First-principles data

CaGe2O7Ti (C2) was studied in DFT-HSE06, where its formation energy from the elements equals -2.48 eV per atom.

Within DFT-r2SCAN, CdHgTe4Zn2 (I-4) is found to have a formation energy from the elements of -0.47 eV per atom.